At the r2SCAN+rVV10 level, C10H24Cl4CuN4S2 (P-1) shows a net moment of 0.00 μB per atom.
At the r2SCAN level, the Ta-Fe-Rh compound Ta4FeRh (P4/mcc, #124) shows a net moment of 0.13 μB per atom.
At the r2SCAN+U+rVV10 level, cesium strontium manganese chloride (Cs3SrMn2Cl9) (P-3m1, #164) shows a net moment of 0.00 μB per atom.
At the r2SCAN+U level, sodium lead plutonium chloride (Na2PbPuCl8) (P2/m, #10) shows a net moment of 0.33 μB per atom.
At the r2SCAN level, Eu3S2F4 (I4/mmm, #139) shows a net moment of 2.11 μB per atom.
According to r2SCAN+U+rVV10, MnF3·3H2O (P2_1/c, #14) has a net moment of 0.31 μB per atom.
At the r2SCAN level, the Zr-Ni-Pt compound ZrNiPt6 (C2/m, #12) shows a net moment of 0.13 μB per atom.
According to r2SCAN, Gd(SO4)Cl (P21/c) has a net moment of 0.00 μB per atom.
At the r2SCAN+U+rVV10 level, sodium manganese iodide (Na5MnI8) (Cmmm, #65) shows a net moment of 0.29 μB per atom.
According to r2SCAN, Zr6Co16Si7 (Fm-3m) has a net moment of 0.00 μB per atom.
According to r2SCAN, Pu2Ni4GaSi3 (P-4m2) has a net moment of 0.00 μB per atom.
According to r2SCAN, copper magnesium aluminum selenide (Cu2MgAlSe4) (I-42m, #121) has a net moment of 0.07 μB per atom.